H at an interstitial site in low-density amorphous InGaZnO4, ρ = 5.53 g cm⁻³, 168-atom cell, configuration 4 / HISS + transition-state theory with r²SCAN prefactors (remark: a learned potential made the glass; the activation energy is too high, to judge by measurements; corrected for the glass's own relaxation) / log10 of the defect diffusion coefficient in cm²/s at 100 °C, with the Fermi level at the CBM and trapping at charge -1 -19.2 / log10 of the defect diffusion coefficient in cm²/s at 200 °C, with the Fermi level at the CBM and trapping at charge -1 -15.5 / log10 of the defect diffusion coefficient in cm²/s at 300 °C, with the Fermi level at the CBM and trapping at charge -1 -13.1 / log10 of the defect diffusion coefficient in cm²/s at 400 °C, with the Fermi level at the CBM and trapping at charge -1 -11.4